Calculated properties

We ran r²SCAN+U on F6NiPd2 (P4_2/mnm) and found that its largest altermagnetic splitting is 0.22 eV, its mean altermagnetic splitting is 0.038 eV and its lead of the best altermagnetic order over the best other is 6.6 meV per magnetic atom.

When CaCu2(BO3)2 (I-42m) is calculated with r²SCAN+U, the largest altermagnetic splitting is 0.06 eV, the mean altermagnetic splitting is 0.006 eV and the lead of the best altermagnetic order over the best other is 0.1 meV per magnetic atom.

We ran r²SCAN+U on Ti2SnRu3O12 (I41md) and found that its largest altermagnetic splitting is 0.40 eV, its mean altermagnetic splitting is 0.139 eV and its lead of the best altermagnetic order over the best other is 21.6 meV per magnetic atom.

We ran r²SCAN on InOsO4 (P-421m) and found that its largest altermagnetic splitting is 0.34 eV, its mean altermagnetic splitting is 0.065 eV and its lead of the best altermagnetic order over the best other is 5.0 meV per magnetic atom.